Calculated properties

Q: What does r²SCAN give for the (10-10) surface of Ag3ZnAl6 (P-3m1) (5.1 Å film)?
A: The density of states within about 0.2 eV of the Fermi energy is 0.322 states/eV per atom.

Q: What does AM05 give for the (11-20) CuPt3 surface (R-3m) (6.8 Å thick film)?
A: The density of states within about 0.2 eV of the Fermi energy is 1.335 states/eV per atom.

Task: estimate the TM result for BiInSc4N2 (P-6m2).
Answer: density of states within about 0.2 eV of the Fermi energy 0.495 states/eV per atom

Q: What does PBEsol give for the (010) In4PdIrBa2 surface (Amm2) (4.5 Å thick film)?
A: The density of states within about 0.2 eV of the Fermi energy is 0.527 states/eV per atom.

Q: What does HISS give for the (100) V8N surface (P4_2/mnm) (4.3 Å thick film)?
A: The density of states within about 0.2 eV of the Fermi energy is 0.764 states/eV per atom.

Q: What does TM give for the (001) In2Au8Ge surface (Immm) (11.8 Å thick film) (remark: doubtful)?
A: The density of states within about 0.2 eV of the Fermi energy is 0.389 states/eV per atom.

Task: estimate the r²SCAN+SOC result for the (0001) surface of AuAl (P63/mcm) (4.8 Å film) (remark: doubtful).
Answer: density of states within about 0.2 eV of the Fermi energy 0.330 states/eV per atom

Task: estimate the HSE06 result for Y3N2 (R-3m).
Answer: density of states within about 0.2 eV of the Fermi energy 0.444 states/eV per atom

Q: What does SG4 give for SrIrCoO6 (P312)?
A: The density of states within about 0.2 eV of the Fermi energy is 0.817 states/eV per atom, the polycrystalline shear modulus in the Voigt-Reuss-Hill approximation is 40.87 GPa, the VRH Young's modulus is 108.2 GPa, the elastic constant C11 is 224.5 GPa, the elastic constant C12 is 124.6 GPa and the elastic constant C13 is 56.79 GPa.

Q: What does r²SCAN give for SnRh2Ba (P6_3/mmc)?
A: The density of states within about 0.2 eV of the Fermi energy is 0.645 states/eV per atom.

Q: What does LDA give for a (001) film of Cr2W (around 13 angstroms thick, outermost chromium swapped out for manganese)?
A: The density of states within about 0.2 eV of the Fermi energy is 0.841 states/eV per atom.

Q: What does PBEsol give for a (100) film of AlGaCa6 (thickness ≈ 13 Å, indexed as {110} in the underlying tetragonal cell)?
A: The density of states within about 0.2 eV of the Fermi energy is 0.901 states/eV per atom.